First-principles data

With PBEsol, we obtain for a Ba atom occupying a Ga lattice site (BaGa) in β-gallia (C2/m) (Ga_tet site, -1 charge state) (remark: its small supercell probably lowers the symmetry) a Ba–O distance to the 3 nearest O neighbors of 2.32 angstrom, a radial force constant k_r between Ba and each of its 3 nearest O neighbours of 8.8 eV/Å², a 4th shortest Ba–O interatomic distance of 2.37 angstrom and a Ba–O stretching force constant for the 4th nearest O atom of 7.4 eV/Å².